DFT results

r2SCAN gives tetragonal In<sub>4</sub>AsS<sub>3</sub> (I4/mmm) a density of states at the Fermi energy of 0.34 per eV per atom. r2SCAN+rVV10 gives TaNi2Se3 (P21/m) a density of states at the Fermi energy of 0.47 per eV per atom. r2SCAN predicts that orthorhombic Al<sub>3</sub>CuV<sub>12</sub> (Pmmm) has a density of states at the Fermi energy of 1.14 per eV per atom. r2SCAN gives Pd3Ga2 (I4/mmm) a density of states at the Fermi energy of 0.31 per eV per atom. r2SCAN predicts that δ-plutonium (Fm-3m) has a density of states at the Fermi energy of 2.32 per eV per atom. r2SCAN predicts that BaMgZn2Ga2 (P-3m1) has a density of states at the Fermi energy of 0.42 per eV per atom. r2SCAN predicts that Ca2Pd3AuGa4 (P-4m2) has a density of states at the Fermi energy of 0.50 per eV per atom. r2SCAN predicts that orthorhombic AuRu<sub>6</sub>Nb<sub>5</sub> (Immm) has a density of states at the Fermi energy of 0.84 per eV per atom. r2SCAN predicts that tetragonal Ir<sub>3</sub>NiHf<sub>2</sub>Si<sub>4</sub> (P-4m2) has a density of states at the Fermi energy of 0.45 per eV per atom. r2SCAN predicts that orthorhombic VTaCuS<sub>4</sub> (Imma) has a density of states at the Fermi energy of 0.33 per eV per atom. r2SCAN gives LaNi2Cu (R-3m) a density of states at the Fermi energy of 0.62 per eV per atom. r2SCAN gives monoclinic FeZrScSi<sub>2</sub> (C2/m) a density of states at the Fermi energy of 0.49 per eV per atom. r2SCAN gives Sc3SbPO (P21/m) a density of states at the Fermi energy of 0.39 per eV per atom. r2SCAN gives Ca3Rh2Ge7 (Cmmm) a density of states at the Fermi energy of 0.40 per eV per atom. r2SCAN gives orthorhombic AlZn<sub>5</sub>Y<sub>2</sub> (Cmcm) a density of states at the Fermi energy of 0.52 per eV per atom. r2SCAN gives hexagonal Al<sub>6</sub>Au<sub>3</sub>Sr<sub>2</sub> (P-62m) a density of states at the Fermi energy of 0.34 per eV per atom. r2SCAN gives tetragonal ZnCu<sub>2</sub>Pt<sub>5</sub>Y<sub>2</sub> (P4/mbm) a density of states at the Fermi energy of 0.34 per eV per atom. r2SCAN predicts that tetragonal AlTi<sub>4</sub>Si<sub>7</sub> (I-4m2) has a density of states at the Fermi energy of 0.27 per eV per atom. r2SCAN gives orthorhombic SnPdSe (Pca2<sub>1</sub>) a density of states at the Fermi energy of 0.049 per eV per atom. r2SCAN predicts that hexagonal Ti<sub>5</sub>P<sub>3</sub>O (P6<sub>3</sub>/mcm) has a density of states at the Fermi energy of 0.41 per eV per atom. r2SCAN gives La2Pt2Ag3 (C2/m) a density of states at the Fermi energy of 0.44 per eV per atom. r2SCAN predicts that tetragonal UPS (P4/nmm) has a density of states at the Fermi energy of 0.46 per eV per atom. r2SCAN predicts that tetragonal NiCo<sub>5</sub>Fe<sub>2</sub> (I4/mmm) has a density of states at the Fermi energy of 0.53 per eV per atom. r2SCAN predicts that orthorhombic Tl<sub>11</sub>Cd<sub>2</sub>Rb<sub>5</sub> (Amm2) has a density of states at the Fermi energy of 0.25 per eV per atom.